## VCaO3Cl (#62)
r²SCAN results
ω_max(Γ) without LO-TO splitting: 1049 cm⁻¹
dominant Raman peak position (120–400 cm⁻¹ window): 136 cm⁻¹
Raman efficiency of the most intense line between 120 and 400 cm⁻¹: 791.7 10⁻⁹ per cm and steradian
total Raman dS/dΩ (non-LO modes, 120–400 cm⁻¹): 1326.9 10⁻⁹ per cm and steradian
area of the dominant Raman band in the 120–400 cm⁻¹ window normalised to the whole-spectrum area: 39 %

## PtTcTi2 (#225)
r²SCAN results
ρ(300 K): 32.4 uOhm cm

## ZnP5S3 (#2), gap: HSE06, wavelength: 589, thickness: 500
r2SCAN+rVV10 with independent particles and HSE06's gap, at long wavelengths results
n(0) (IPA): 2.83
IPA birefringence Δn(0) in the static limit: 0.568

## ordered InI0.5Cl0.5 (#166)
an optimally tuned hybrid (PBE-based) results
optimally tuned αSR: 35.9 %
Wannier spread Ω of the orbital used for tuning: 2.86 Å²

## BiAg2PdMg4 (#123)
r²SCAN results
density: 6.72 g/cc
formation energy with respect to competing phases: 65 meV per atom
cohesive energy: 2.67 eV per atom
density of states at the Fermi level: 0.28 per eV per atom

## W2ReFe2 (R-3m)
r²SCAN results
atomic volume: 14.2 Å3/atom

## VCu3Se4 (#215)
r²SCAN results
density: 5.32 g/cc
formation energy with respect to competing phases: -131 meV per atom
cohesive energy: 3.88 eV per atom

## ScMg3PS3 (#123)
HSE06 results
theoretical bandgap: 0.26 eV

## YAlGe (Cmcm), element: Ge
PBEsol, harmonic results
PBEsol frequency of the lowest zone-center optical mode (imaginary given as negative): 96 cm⁻¹
GGA-PBEsol frequency of the top Gamma-point phonon excluding the LO shift: 313 cm⁻¹
min ωph(q) over cell-doubling q (PBEsol, < 0 if imaginary): 76 cm⁻¹
most negative phonon frequency (PBEsol, 0 if no imaginary modes): 0 cm⁻¹
maximum lattice vibrational frequency at the PBEsol level: 314 cm⁻¹
centroid of the PBEsol phonon density of states: 178 cm⁻¹

## AlLa2Si3 (#44)
r2SCAN+rVV10 results
formation enthalpy: -0.74 eV per atom

## AlZn8 (#166)
r²SCAN results
atomic volume: 14.6 Å3/atom

## BeMgSe2 (#122)
HSE06 results
theoretical min. direct gap: 3.65 eV